DFT results

| Formula | Symmetry | System | Method | Unpaired electron number in the q = +2 state | Unpaired electron number in the q = +1 state | Unpaired electron number in the q = 0 state |
|---|---|---|---|---|---|---|
| Zr7Sr2O16 | R-3, #148 | Sr self-interstitial (Sr_i) | r²SCAN with HSE06 band edges | 0.00 | 1 | 0.00 |